Simulation summary

Ti6CBi2 (101) surface (I4/mmm, No. 139), 9.7 Å film by SOGGA → density of states N(E) averaged over approximately EF ± 0.2 eV 1.227 states/eV per atom
AgYSrSTe2 (Cmcm, No. 63), neutral Y-site vacancy, 36-atom cell, from the pure elements by DFT (r2SCAN) (remark: doubtful: the cell, or its vacuum, may be too small for this result) → formation energy E_f 6.48 eV
Ni2CoRu3 (010) surface (Cm, No. 8), 5.2 Å film by DFT (r2SCAN) (remark: doubtful: it includes the strain energy of another functional's geometry) → E_surf 2.64 J m-2
CrNb3 (C2/m, No. 12) by DFT (PBEsol) → calculated energy band gap 0.00 eV
CuHfSc (110) surface (I4mm, No. 107), 8.9 Å film by DFT (PBEsol) → WF 3.48 eV
KLiS, (100) film, about 13 Å thick by DFT (r2SCAN) → calculated energy band gap 3.04 eV
ordered Hf0.5Ti0.5Ni (11-20) surface (R-3m, No. 166), 4.1 Å film by HSEsol → calculated energy band gap 0.00 eV
Ir5Ta (Cmmm, No. 65) by vdW-DF-cx (remark: doubtful: it includes the strain energy of another functional's geometry) → formation enthalpy -0.42 eV atom⁻¹
Cu4Ag5 (P-3m1, No. 164) by hybrid DFT (HSE06) → density of states N(E) averaged over approximately EF ± 0.2 eV 0.227 states/eV per atom
Ti6Al2N (P-3m1), Zn substituting for Al, 1 in 6 by optB88-vdW (remark: doubtful: it includes the strain energy of another functional's geometry) → substitutional energy 0.63 eV
Al7Ag2Y3 (R-3m, No. 166) by hybrid DFT (HSE06) → density of states N(E) averaged over approximately EF ± 0.4 eV 0.293 states/eV per atom, G_Hill 61.88 GPa, Young's modulus (Voigt–Reuss–Hill average) 150.6 GPa, c11 170.4 GPa, c12 41.14 GPa, c13 48.94 GPa
BiCu4Mg (F-43m, No. 216) by BEEF-vdW → K0 80 GPa
rock salt scandium phosphide by DFT-LDA → density of states N(E) averaged over approximately EF ± 0.4 eV 0.148 states/eV per atom
SrCoO6At (P312) by DFT (PBEsol) → calculated minimum direct energy gap 0.735 eV
rock-salt InN (Fm-3m), Ag substituting for In, 1 in 16 by PET-OMat-S (machine-learned potential) → substitutional energy 2.69 eV
ZnIr4Nb3 (P4/mmm, No. 123) by DFT (r2SCAN) → unit-cell edge length a 2.884 Å, unit-cell parameter c 14.72 Å
BiLi2RbCl6 (R-3, No. 148) by EV93 → average electronic part of the relative permittivity 2.726, static refractive index n(0) averaged over directions 1.651, extraordinary minus ordinary refractive index -0.152
Cu2In2Sb (C2/m), Pt substituting for Cu, 1 in 12 by TM → density of states N(E) averaged over approximately EF ± 0.4 eV 0.410 states/eV per atom
KAuO2 (potassium aurate) (Cmcm, No. 63), (100) facet, 4.3 Å film by WC → electron affinity (EA) 1.83 eV
Co3CuAl4 (P2/m), (110) surface, 6.9 Å film by MACE-MPA-0 (machine-learned potential) → E_surf 1.79 J m-2
Ga3In2As2Sb3 (Imm2, No. 44) by PET-OMAD-S+D3(BJ) (machine-learned potential) → average volume per atom 27.4 Å³/atom
BiSO (100) surface (I4/mmm, No. 139), 3.9 Å film by HSEsol+SOC → IP 5.79 eV
Ga2In5P4As3 (Cm, No. 8), neutral As-site vacancy (site 3 of 3), 42-atom cell, from the pure elements by hybrid DFT (HSE06) (remark: doubtful: it includes the strain energy of another functional's geometry) → formation energy E_f 2.70 eV
LaIr (P63/mmc) by DFT (r2SCAN) → unit-cell edge length a 4.480 Å, unit-cell parameter c 5.772 Å, crystal density 10.96 g/cm^3, mean NN distance 2.924 Å, minimum nearest-neighbour distance 2.886 Å